Computed values

Calculations on Sr$_{2}$P$_{2}$O$_{7}$ (strontium pyrophosphate) (Pnma) with r2SCAN+rVV10 yield a shear modulus G of 31 GPa and a tensile modulus of 82 GPa.

Calculations on AcNbO$_{4}$ (I4$_{1}$/a) with r2SCAN+rVV10 yield a bulk modulus K of 113 GPa.

Calculations on stannite Cu2ZnGeS4 (I-42m) with DFT (r2SCAN) yield a ρ of 4.41 g/cm3, a decomposition energy (negative if stable) of -1 meV per atom and an E$_{coh}$ of 3.67 eV atom⁻¹. As measured, Cu2ZnGeS4 (I-42m) has a density of 4.354 g/cm³ (stannite, 300 K, X-ray).

With DFT (r2SCAN), we obtain for Ag$_{3}$MgF$_{6}$ (P2$_{1}$/c) (remark: the magnetic order is undecided) a magnetic moment of 0.1 μ_B/atom.